formula & system & method & remark & E$_{B}$(Si 2p3/2) (adsorbate-free surface E$_{vac}$ = 0, calibrated to one experimental line) [eV] & silicon 2p3/2 core-electron binding energy shift (ΔCEBE) from the same level in the substrate [eV] \\
\hline
bare Si(111), with adatoms and rest atoms (2×2) & Si atom (bonded to 3 C and N) of intact adsorbed SiMe3(NMe2), coverage 0.65 per nm² & PBEsol ΔSCF on r2SCAN+rVV10 geometries & its lab check passed, but had no case like this; the real surface's full reconstruction is left out & 106.76 & 2.53 \\
bare β-Si3N4(0001) & surface Si atom (bonded to 3 N, and to C of the adsorbate; 0.2 Å below the adsorbate-free surface's top heavy atom) beside intact adsorbed C2H4, coverage 0.67 per nm² & HSE06 ΔSCF on r2SCAN+rVV10 geometries & its lab check passed, but had no case like this; the surface is metastable, as it has a lower form & 106.00 & -0.82 \\